{"compound": "amorphous InGaZnO4 of low density (5.24 g/cm³)", "system": "O atom (bonded to 1 In, 2 Ga and 1 Zn; 3.30 Å from the defect) at an O vacancy holding one H (charge -1; as H on metal; the missing O was bonded to 2 In and 2 Zn; nearest metals In at 1.5 Å, In at 2.1 Å, Zn at 2.5 Å, Zn at 2.6 Å and Ga at 3.9 Å)", "method": "HSE06 on r²SCAN geometries", "remark": "such values missed their lab check; a learned potential made the glass; metals trap two of the electrons, and in HSE06 such forms are almost never as stable as charge +1", "nuclear quadrupole coupling constant C_Q of ¹⁷O [MHz]": 1.33}
{"compound": "methyl-terminated amorphous SiO₂ with residual OH (2.8 Si-CH₃ and 1.4 OH per nm²), a model of SiOCH", "system": "reaction OH* + BuNH2 → C4H10N* + H2O (BuNH2 = butylamine), surface cell area 1.45 nm², p = 10 Pa", "method": "transition-state theory on HSE06-D3(BJ)//r²SCAN+rVV10", "remark": "not checked against measurements; one patch of a glass that a learned potential made; the slab may have a lower form", "activation energy from the local Arrhenius slope for gaseous product desorption at 250 °C [eV]": 0.29, "log10 of the desorption rate constant of the gaseous product in s⁻¹ at 250 °C": 12.1}